Simulation summary

crystal & symmetry & system & method & remark & result \\
\hline
the reaction Al(CH3)2Cl* → Al(CH3)Cl* + CH3* on Al/Ni-terminated NiAl(110) precovered with 1.2 iPr-dad per nm² & - & 1.64 nm² cell, iPr-dad: 1,4-diisopropyl-1,4-diazabutadiene & r²SCAN+rVV10//rev-vdW-DF2 & the same calculation in rev-vdW-DF2 missed its lab check on clean surfaces' barriers; the clean surface's cell may differ in width & energy of the transition state less that on the clean surface, both relative to the gas -0.13 eV \\
amorphous Ga2O3 & - & Ga atom (bonded to 4 O; to 5 O without the defect; 2.05 Å from the defect) at an O vacancy (charge 0; the missing O was bonded to 3 Ga; nearest metals Ga at 1.5 Å, Ga at 1.6 Å, Ga at 2.1 Å, Ga at 3.2 Å and Ga at 3.4 Å) & LAK on r²SCAN geometries & such values missed their lab check; a learned potential made the glass & quadrupole coupling C_Q of ⁷¹Ga 25.6 MHz \\
amorphous-phase InGaZnO4 & - & Zn atom (bonded to 4 O; 3.90 Å from the defect) (the lower in coupling of 2 such) at an O vacancy holding one H (charge -1; as H on metal; the missing O was bonded to 2 In, 1 Ga and 1 Zn; nearest metals In at 1.8 Å, Zn at 1.9 Å, Ga at 2.3 Å, In at 2.6 Å and Zn at 3.0 Å) & LAK on r²SCAN geometries & such values missed their lab check; a learned potential made the glass; it may ionize in a larger cell; metals trap two of the electrons, and in HSE06 such forms are almost never as stable as charge +1; the sign means little, as η is near 1 & quadrupole coupling C_Q of ⁶⁷Zn -22.6 MHz \\
reaction CoCp2(g) + 20/3 O3(g) → Co(s) + 10 CO2(g) + 5 H2(g) & - & - & ωB97M(2) with measured sublimation enthalpies & the same calculation in ωB97M-V missed its lab check & reaction enthalpy at 298 K -54.28 eV \\
initially bare TiN(100), then modified (added O: 8.4 per nm²) & - & recoil ejection of Ti from the surface, kick along the outward normal to the Ti atom, which has 1 Ti-N and 4 Ti-O bonds to the surface and lies 0.25 Å below the highest atom, 0.71 nm² cell at 0 K, one trajectory after a recoil of 19.31 eV & r²SCAN molecular dynamics & - & rise of the Ti (at 62.88 fs) 3.56 Å; rise of the Ti (at 79.63 fs) 4.07 Å; rise of the Ti (at 96.47 fs) 4.52 Å; rise of the Ti (at 116.12 fs) 5.01 Å \\
a bilayer of MoSSe (Se-Mo-S from the bottom) on MoSSe (S-Mo-Se from the bottom) in AbA AbA stacking & - & at -4% biaxial strain, sites lettered from the bottom, anions in capitals & r²SCAN+rVV10 & not checked against measurements & energy relative to AbA BcB stacking 55.48 meV per unit cell; interlayer spacing between the facing atomic planes 3.870 Å \\
Ir(111) surface with a 1/4 ML (2×2) oxygen overlayer in fcc hollow sites & - & Br atom (in Br2Si; bonded to Si, and to Ir of the surface) of reacted SiBr4 (split into Br2Si (on Ir and O) and 2 × Br (on Ir)), surface concentration Γ = 0.98 nm⁻² & RPBE ΔSCF on r²SCAN+rVV10 geometries & its lab check passed, but had no case like this; other products may be lower & core-level Br 3d5/2 binding energy (from the Fermi level, calibrated to one measured line) 69.00 eV \\
magnesia (MgO) & - & vacancy on the Mg sublattice, total magnetic moment 4 μB for q = +2 and 3 μB for q = +1 & DD-r²SCAN & the spin is unsure & transition level above valence band (+2/+1) 1.12 eV; transition level below conduction band (+2/+1) 7.51 eV \\
amorphous form of ZrF4 & - & reaction Zr* + 4 F* + Zn(C2H5)2(g) → Zr vacancy + ZrF3(C2H5)(g) + ZnF(C2H5)(g) at a top Zr atom (originally bonded to 6 F), surface unit cell of 1.39 nm² & r²SCAN+rVV10 & this method missed its lab check on which materials etch; one site of one small amorphous model & overall reaction energy per atom removed 4.09 eV \\
amorphous indium gallium oxide with an atomic In:Ga ratio of 1:1 & - & O atom (bonded to 1 In and 2 Ga; 3.41 Å from the defect) at interstitial H (charge -1; as a hydroxyl; nearest metals Ga at 2.3 Å, Ga at 2.6 Å, In at 2.6 Å, Ga at 2.7 Å and In at 2.7 Å) & LAK on r²SCAN geometries & such values missed their lab check; a learned potential made the glass; metals trap two of the electrons, and in HSE06 such forms are almost never as stable as charge +1; includes a lasting rearrangement of the glass & quadrupole coupling C_Q of ¹⁷O 5.45 MHz \\
HfS2, P-3m1 phase, with 4.17% of Hf replaced by V (6.2 × 10^20 cm^-3) & - & bulk layered material, dopants in the neutral charge state, periodically repeated, pristine-host r2SCAN+rVV10 cell parameters, -3m point symmetry at the dopant site & r²SCAN+rVV10 & not checked against measurements & mean nearest-neighbor distance of V 2.431 Å; displacement of V from the lattice site 0.00 Å; magnetic moment per dopant 1 μB; mean nearest-neighbor distance of the replaced atom in the undoped host 2.539 Å \\
reaction of [Sn(H2PO4)(OH)3(H2O)2] with H3PO4 in water to give [Sn(H2PO4)2(OH)2(H2O)2] and H2O & - & ligand, in any protonation state: phosphate & ωB97M-V/SMD//B3LYP-D4 with no outer waters & not checked against measurements, and ωB97M-V/SMD's mean absolute error on binding constants is 9.3 log units & log10 of the equilibrium constant at 25 °C 8.4; standard Gibbs energy of reaction at 25 °C -48.1 kJ/mol \\
wurtzite-type Al0.67Sc0.33N with zinc substituted on 4.17% and hafnium on 4.17% of the cation sites & - & zero external stress, single Al28Sc16Hf2Zn2N48 SQS cell, concerted ferroelectric switching via layered hexagonal geometry & r²SCAN+rVV10 & this method missed its lab check; real films switch at far lower fields & intrinsic coercive field from the path's steepest slope (forward) 9.4 MV/cm; intrinsic coercive field from the path's steepest slope (backward) 8.6 MV/cm \\
SiH2Cl2 on amorphous Ta2O5 with 4.7 OH/nm² & - & molecular adsorption, coverage 0.79 nm⁻² & HSE06-D3//r²SCAN+rVV10 & not checked against measurements; one small patch, and a learned potential made the glass; the surface is metastable, as it has a lower form; at best metastable, as a reacted form is lower in r2SCAN+rVV10 & adsorption energy (negative if bound) -1.13 eV \\
bilayer of SnSSe (Se-Sn-S from the bottom) on SnSSe (S-Sn-Se from the bottom) in AbC CaB stacking & - & site letters run upward through the stack, cations lowercase and anions uppercase & rev-vdW-DF2 & not checked against measurements; sensitive to the choice of valence shells & energy relative to AbC AbC stacking 86.45 meV per unit cell; interlayer spacing between the facing atomic planes 3.757 Å \\
amorphous In-Ga-Zn oxide (In:Ga:Zn = 3:1:1) & - & O atom (neighbours Ga at 1.84 Å (which has 4 O), Ga at 1.98 Å (5 O), In at 2.14 Å (6 O); 2.47 Å from the defect) at interstitial H (charge -1; as H on metal; nearest metals Ga at 1.8 Å, In at 1.9 Å, Zn at 3.0 Å, In at 3.4 Å and In at 3.4 Å) & HSE06 ΔSCF on r²SCAN geometries & not checked against measurements; a learned potential made the glass; usually not the lowest form at this charge; without the cell's charged background, about 0.2 eV higher per unit of positive charge & core-level O 1s binding-energy shift (relative to its element's mean in the defect-free film) -0.09 eV \\
yttrium aluminum garnet (Y3Al5O12) & - & Na atom occupying an Y lattice site & DD-RSH-CAM & a further charge may be stable & highest stable charge 2 e \\
monoclinic zirconium oxide & P21/c, monoclinic & complex of a Ti atom occupying a Zr lattice site and a C atom occupying an O lattice site, charge +1, spin 1/2, on the O site with 3 Zr at a mean 2.09 Å, about C1 symmetry, nucleus: O with 2 Zr at 2.01 to 2.03 Å and 1 Ti at 2.28 Å, 2.61 Å from the atom with the most spin & PBEsol on HSE06 geometries & this charge is never the stable one & isotropic ¹⁷O hyperfine coupling a -7.46 MHz; axial ¹⁷O hyperfine coupling b (A∥ = a + 2b) -4.95 MHz; quadrupole coupling eQVzz/h of ¹⁷O -0.50 MHz; net spin on the atom (in its Voronoi cell) 0.038 electrons \\
freestanding ZrO2 membrane with (111) faces and 6 cation layers, derived from the polar oIII polymorph (Pca2_1) & - & polar axis c, with 1 × (OH⁻ added on the positive face and H⁺ added on the negative face), doped with 1 La for Zr and 1 interstitial H per 46 Å² cell, dopants in the outermost cation layer at the polarization's negative face & r²SCAN on r²SCAN+rVV10 geometries & the same calculation in r2SCAN+rVV10 missed its lab check & segregation energy from the film's middle (negative if favorable) -2.069 eV per La \\
clean Pd(111) & - & reaction WCl5 → WCl4* + Cl* (dissociative adsorption), surface cell area 1.05 nm² & transition-state theory on RPBE//r²SCAN+rVV10 & r2SCAN+rVV10 missed its lab check on barriers; its electronic state is in doubt & log10 of the rate constant of crossing the barrier in s⁻¹ (from the adsorbed state, 100 °C) 10.7; log10 of the rate constant of crossing the barrier in s⁻¹ (from the adsorbed state, 200 °C) 11.2; log10 of the rate constant of crossing the barrier in s⁻¹ (from the adsorbed state, 300 °C) 11.5; log10 of the rate constant of crossing the barrier in s⁻¹ (from the adsorbed state, 400 °C) 11.7 \\
initially bare NiSi(010), in the setting Pnma, whose b is the shortest axis, after adsorbing 7.1 S per nm² & - & removal of one surface atom as SiS(g), 1.13 nm² cell & rev-vdW-DF2//r²SCAN+rVV10 & not checked against measurements; a rebuilt layer, which a real surface needn't reach; an upper bound; the starting surface has a lower form & removal energy (at the easiest site found, with any ligands taken from the surface) 3.56 eV \\
first transition state of the Si-N bond-breaking wet-etch reaction between aqueous HF and Si(NH2)3-NH2 (SiN_x cluster model) & - & 1 further explicit water, etchant at 1 mol/L, associative path; at this point: Si-F forms & ωB97M-V/SMD//B3LYP-D4 & - & Si-N Wiberg bond order (bond to the leaving group) 0.85; intrinsic atomic orbital charge on the central Si 1.76 e; intrinsic atomic orbital charge on the leaving N -1.04 e; Si-F Wiberg bond order (forming bond) 0.16 \\
amorphous gallium zinc oxide with an atomic Ga:Zn ratio of 2:1 & - & O atom (bonded to 3 Ga; 3.38 Å from the defect) at an O vacancy with two H 3.4 and 5.8 Å away (charge +2; as one H on metal and a hydroxyl; the missing O was bonded to 2 Ga and 1 Zn; the metals nearest to the vacant site are Ga at 1.7 Å, Ga at 2.0 Å, Zn at 2.2 Å, Ga at 3.3 Å and Zn at 3.4 Å) & LAK on r²SCAN geometries & such values missed their lab check; a learned potential made the glass; includes a lasting rearrangement of the glass & quadrupole coupling C_Q of ¹⁷O 5.38 MHz \\
monoclinic hafnium dioxide & P21/c, monoclinic & complex of a Sn atom occupying a Hf lattice site and a Si atom occupying a Hf lattice site, charge -1, spin 1/2, about C1 symmetry, nucleus: Hf with 7 O at 2.05 to 2.26 Å, 4.02 Å from the atom with the most spin & PBEsol on HSE06 geometries & this charge is never the stable one; the isotropic part lacks core polarization & isotropic ¹⁷⁷Hf hyperfine coupling a 11.7 MHz; axial ¹⁷⁷Hf hyperfine coupling b (A∥ = a + 2b) 1.28 MHz \\
cubic yttrium(III) oxide & Ia-3, cubic & complex of interstitial O and a Zr atom occupying an Y lattice site, q = -2, point group C1 & DFT-r2SCAN & - & bond length O-Zr (at the defect) 2.063 Å; net spin moment 1 μB \\
cell of 16 BaO formula units in the NaCl structure with 1 Ca substituting for Ba & - & unstressed R3m cell, pseudocubic setting a ≤ b ≤ c, monodomain, constant strain, 0 K & DFT-PBEsol & the same calculation in r2SCAN+rVV10 missed its lab check; the cell is polar, so this may be a frozen ferroelectric's response & mean static permittivity 63.4; static permittivity along a 63.4; static permittivity along b 63.4; static permittivity along c 63.4 \\
the aqueous cleavage of the Si-N bond of Si(NHSiH3)F2-NHSiH3 (a cluster model of silicon nitride) by H3PO4 with H3O⁺ & - & 3 further explicit waters, etchant at 1 mol/L, its parts already together, associative path & r²SCAN-D4/SMD//B3LYP-D4 & this method missed its lab check & Gibbs energy of the reactant complex relative to the separated reactants (25 °C) 28.7 kJ/mol; Gibbs energy of the first transition state relative to the separated reactants (Si-O forms, 25 °C) 51.9 kJ/mol; Gibbs energy of the first intermediate relative to the separated reactants (adduct, 25 °C) 11.9 kJ/mol; Gibbs energy of the second intermediate relative to the separated reactants (adduct, 25 °C) -4.2 kJ/mol; Gibbs energy of the product complex relative to the separated reactants (25 °C) -43.2 kJ/mol \\
O-site F in amorphous In-Zn mixed oxide ([In]:[Zn] = 1:2) & - & fourfold O site in the pristine host, with Zn at 1.99 Å and In at 2.17, 2.19 and 2.35 Å & DFT-HSE06 & a learned potential made the glass; not checked against measurements; one site in one model & Fermi level, counted upwards from the conduction band minimum, at which the ion takes two electrons and parts into a neutral O vacancy and a distant ion (charge +1) 1.25 eV \\
amorphous indium zinc oxide with an atomic In:Zn ratio of 1:5 & - & Zn atom (bonded to 4 O; 2.61 Å from the defect) at an O vacancy holding two H (charge +2; as one H on metal and a hydroxyl; the missing O was bonded to 2 In and 2 Zn; nearest metals Zn at 1.8 Å, In at 2.4 Å, In at 2.4 Å, Zn at 2.8 Å and Zn at 3.6 Å) & LAK on r²SCAN geometries & such values missed their lab check; a learned potential made the glass & quadrupole coupling C_Q of ⁶⁷Zn -22.6 MHz \\
rhombohedral lanthanum aluminum oxide & R-3c, rhombohedral & complex of a Si atom occupying an Al lattice site and a N atom occupying an O lattice site, charge +4, C1 symmetry, atom: the defect's N, with 2 O, 1 Si and 3 La as neighbours & DFT-r2SCAN & - & on-site force constant (stiffest axis, with all other atoms held) 37.2 eV/Å²; on-site force constant (middle axis, with all other atoms held) 22.8 eV/Å²; on-site force constant (softest axis, with all other atoms held) 15.5 eV/Å² \\
wurtzite AlN & P63mc & Ca on Al's site next to Ga on Al's site, charge +1, spin 1, about C1 symmetry, nucleus: Al with 4 N at 1.85 to 1.91 Å, 3.93 Å from the atom with the most spin & DFT-HSE06 & - & quadrupole coupling eQVzz/h of ²⁷Al 6.48 MHz; field-gradient asymmetry η 0.70; net spin on the atom (in its Voronoi cell) -0.005 electrons; net s spin on the atom (in its PAW sphere) -0.003 electrons; net p spin on the atom (in its PAW sphere) -0.006 electrons; net d spin on the atom (in its PAW sphere) 0.003 electrons \\
intermediate of the gas-phase protolysis Ru(Me-amd)2(CO)2 + HI → Ru(Me-amd)I(CO)2 + HMe-amd & - & singlet, whose only reacting bonds are the old Ru-N and the new H-N; HMe-amd: N,N'-dimethylacetamidine, Me-amd: N,N'-dimethylacetamidinate & PW6B95-D3(BJ)//ωB97X-D3(BJ) & not checked against measurements & enthalpy at 298 K relative to the separated reactants -58.2 kJ/mol \\